Computed values

Pt5Ge (space group C2/m), interstitial Ga / r²SCAN / change of the cell's net moment with one Ga atom added 0.00 μB